First-principles data

| formula | space group | case | functional | pFET subthreshold swing [mV per decade] | DIBL of the pFET [mV/V] | longitudinal hole mobility μ_p in the channel [cm²/Vs] | hole–polar-phonon scattering rate in the channel [per ps] |
|---|---|---|---|---|---|---|---|
| corundum-type In2O3 | R-3c | carriers: holes, level: amset-hse06, length: 16, thickness: 5, oxide: 1, gates: 2, supply: 0.7, off: -8 | HSE06 | 74 | 70 | 11.8 | 47.2 |